Crystal & Space group & System & Theory & Remark & Result & observed \\
\hline
AgCuSn & P3m1, no. 156 & in the AgCuAl lattice & DFT-PBE & - & mean density of states in a window of roughly ±0.2 eV centred on E$_{F}$ 0.238 states/eV per atom & - \\
Na & I4/mmm, no. 139 & - & DFT-PBEsol & - & mean density of states in a window of roughly ±0.2 eV centred on E$_{F}$ 0.459 states/eV per atom; Fermi velocity averaged over the Fermi surface 10.64 10⁵ m/s; Voigt–Reuss–Hill shear modulus 2.81 GPa; VRH-averaged elastic modulus E 7.54 GPa; stiffness matrix element C11 8.80 GPa; stiffness matrix element C12 7.50 GPa & Na (Im-3m): shear modulus 2.53 GPa; Na (bcc, Im-3m): Young's modulus 6.8 GPa (298 K) \\
NbMoS$_{3}$Se & P3m1, no. 156 & - & r2SCAN+rVV10 & - & mean density of states in a window of roughly ±0.2 eV centred on E$_{F}$ 0.432 states/eV per atom & - \\
TaW6Mo & P2/m & +1% biaxial strain in the (001) plane & DFT-r2SCAN & - & mean density of states in a window of roughly ±0.2 eV centred on E$_{F}$ 0.386 states/eV per atom & - \\
Ta$_{3}$TiC$_{4}$ & Cmmm, no. 65 & - & WC & - & mean density of states in a window of roughly ±0.2 eV centred on E$_{F}$ 0.320 states/eV per atom & - \\
Pb$_{2}$ZnTe$_{3}$ & P-3m1, no. 164 & - & vdW-DF-cx & doubtful & mean density of states in a window of roughly ±0.2 eV centred on E$_{F}$ 0.050 states/eV per atom & - \\
TiCoPtCu & Pmmm & - & DFT-PBEsol & doubtful & mean density of states in a window of roughly ±0.2 eV centred on E$_{F}$ 0.228 states/eV per atom & - \\
MoPt & P-6m2, no. 187 & in the MoRu lattice & DFT-r2SCAN & - & mean density of states in a window of roughly ±0.2 eV centred on E$_{F}$ 0.687 states/eV per atom; Fermi velocity averaged over the Fermi surface 6.174 10⁵ m/s & - \\
HfWO$_{5}$ & Amm2, no. 38 & - & DFT-PBE & - & mean density of states in a window of roughly ±0.2 eV centred on E$_{F}$ 0.082 states/eV per atom & - \\
Hf$_{3}$Zr$_{3}$O$_{2}$ & C2, no. 5 & ε$_{biax}$ = -2% in the (001) plane & DFT-PBE & - & mean density of states in a window of roughly ±0.2 eV centred on E$_{F}$ 0.668 states/eV per atom; elastic strain energy 12.01 meV per atom; mean in-plane stress σ$_{∥}$ (positive = tensile) -5.413 GPa & - \\
WVSi$_{2}$ & Pmc2$_{1}$, no. 26 & - & DFT-PBEsol & - & mean density of states in a window of roughly ±0.2 eV centred on E$_{F}$ 0.625 states/eV per atom; spin polarization near E$_{F}$ -12.35 %; highest spin moment of any atom 0.584 μB & - \\
Pb2ZrNbO6 & Fm-3m & +2.4% biaxial strain in the (001) plane & DFT-PBE & - & mean density of states in a window of roughly ±0.2 eV centred on E$_{F}$ 0.371 states/eV per atom & - \\
Hf$_{2}$CN & P4/mmm, no. 123 & ε$_{biax}$ = +2% in the (100) plane & WC & - & mean density of states in a window of roughly ±0.2 eV centred on E$_{F}$ 0.235 states/eV per atom; Fermi velocity averaged over the Fermi surface 8.639 10⁵ m/s & - \\
Ti2Nb3Mo3 & Pmm2 & +2.4% biaxial strain in the (010) plane & rev-vdW-DF2 & - & mean density of states in a window of roughly ±0.2 eV centred on E$_{F}$ 1.292 states/eV per atom & - \\
AgHgI$_{2}$ & - & two-dimensional (2D) nanosheet & PBE+D3(BJ) & - & mean density of states in a window of roughly ±0.2 eV centred on E$_{F}$ 0.332 states/eV per atom & - \\
GaInNAs & R3m, no. 160 & - & r2SCAN+rVV10 & - & mean density of states in a window of roughly ±0.2 eV centred on E$_{F}$ 0.205 states/eV per atom; Fermi velocity averaged over the Fermi surface 9.555 10⁵ m/s & - \\
Co$_{3}$Ag$_{3}$Sb$_{2}$ & P4mm, no. 99 & - & DFT-PBEsol & - & mean density of states in a window of roughly ±0.2 eV centred on E$_{F}$ 0.995 states/eV per atom; spin polarization near E$_{F}$ -53.87 %; highest spin moment of any atom 1.597 μB & - \\
LiLaAg2 & P4/mmm & -0.8% uniaxial strain along [110] & rSCAN & - & mean density of states in a window of roughly ±0.2 eV centred on E$_{F}$ 0.645 states/eV per atom; Fermi velocity averaged over the Fermi surface 5.305 10⁵ m/s; elastic strain energy 0.121 meV per atom; uniaxial stress σ (positive in tension) -0.187 GPa & - \\
ZrTiN$_{2}$ & P4/mmm, no. 123 & -1.5% axial strain in the [001] direction & WC & - & mean density of states in a window of roughly ±0.2 eV centred on E$_{F}$ 0.394 states/eV per atom; Fermi velocity averaged over the Fermi surface 7.690 10⁵ m/s & - \\
HfTiSi$_{2}$ & P2$_{1}$/m, no. 11 & -0.8% axial strain in the [100] direction & DFT-PBE & - & mean density of states in a window of roughly ±0.2 eV centred on E$_{F}$ 0.277 states/eV per atom; elastic strain energy 0.900 meV per atom; uniaxial stress σ (positive in tension) -2.200 GPa & - \\
K2PbCuI6 & Fm-3m & - & DFT-r2SCAN & doubtful & mean density of states in a window of roughly ±0.2 eV centred on E$_{F}$ 0.288 states/eV per atom & - \\
Si$_{2}$CGe & Pmm2, no. 25 & - & PBEsol+D3 & - & mean density of states in a window of roughly ±0.2 eV centred on E$_{F}$ 0.172 states/eV per atom; Fermi velocity averaged over the Fermi surface 5.399 10⁵ m/s & - \\
HfZr$_{2}$N$_{3}$ & I4/mmm, no. 139 & - & DFT-PBE & - & mean density of states in a window of roughly ±0.2 eV centred on E$_{F}$ 0.317 states/eV per atom; intraband plasma frequency ω$_{p}$ (isotropic average) 7.315 eV; bare in-plane plasma frequency ω$_{p}$,ab 8.128 eV; Drude plasma energy ħω_p along the c axis 5.327 eV; bulk resistivity × MFP, directional mean 8.321 10⁻¹⁶ Ω m²; product of resistivity and electron mean free path in the ab plane 7.091 10⁻¹⁶ Ω m² & - \\
ThC & Fm-3m, no. 225 & in the ThN lattice & DFT-PBEsol & - & mean density of states in a window of roughly ±0.2 eV centred on E$_{F}$ 0.606 states/eV per atom; Fermi velocity averaged over the Fermi surface 5.514 10⁵ m/s; Voigt–Reuss–Hill shear modulus 80.49 GPa; VRH-averaged elastic modulus E 211.4 GPa; stiffness matrix element C11 319.6 GPa; stiffness matrix element C12 123.6 GPa & - \\
Cu2Sb-type MnAlGe & - & -3% [001] uniaxial strain, lateral dimensions fixed & DFT-PBE & - & mean density of states in a window of roughly ±0.2 eV centred on E$_{F}$ 0.482 states/eV per atom; spin polarization near E$_{F}$ -52.91 %; highest spin moment of any atom 1.838 μB & unstrained MnAlGe (Cu2Sb type, P4/nmm): ordered moment 1.7 μB (for Mn, M(I) site) \\
Ta2NbN3 & P-6 & +1% biaxial strain in the (10-10) plane & DFT-PBEsol & doubtful: the average over energy may be far from the value at the Fermi level itself, and can even change the other way & mean density of states in a window of roughly ±0.2 eV centred on E$_{F}$ 0.109 states/eV per atom & - \\
Fe$_{5}$Co$_{4}$Ni & Cmmm, no. 65 & ε$_{biax}$ = +2.4% in the (001) plane & DFT-PBE & - & mean density of states in a window of roughly ±0.2 eV centred on E$_{F}$ 0.944 states/eV per atom; spin polarization near E$_{F}$ -71.08 %; highest spin moment of any atom 2.768 μB & - \\
NiAs-type PtSn & - & - & PW91 & - & mean density of states in a window of roughly ±0.2 eV centred on E$_{F}$ 0.369 states/eV per atom; Fermi velocity averaged over the Fermi surface 9.642 10⁵ m/s & - \\
Ba2Bi & I4/mmm & - & SCAN & - & mean density of states in a window of roughly ±0.2 eV centred on E$_{F}$ 0.480 states/eV per atom & - \\
HfTi$_{3}$Si$_{2}$Ge$_{2}$ & Pm, no. 6 & ε$_{biax}$ = -1.5% in the (001) plane & DFT-r2SCAN & - & mean density of states in a window of roughly ±0.2 eV centred on E$_{F}$ 0.295 states/eV per atom; elastic strain energy 6.376 meV per atom; mean in-plane stress σ$_{∥}$ (positive = tensile) -4.182 GPa & - \\
ZrVSi$_{2}$ & Pmmm, no. 47 & in the ZrHfSi$_{2}$ lattice & DFT-PBEsol & - & mean density of states in a window of roughly ±0.2 eV centred on E$_{F}$ 0.834 states/eV per atom; Fermi velocity averaged over the Fermi surface 3.454 10⁵ m/s & - \\
TiVCN & R3m, no. 160 & - & rev-vdW-DF2 & - & mean density of states in a window of roughly ±0.2 eV centred on E$_{F}$ 0.428 states/eV per atom; Fermi velocity averaged over the Fermi surface 4.210 10⁵ m/s & - \\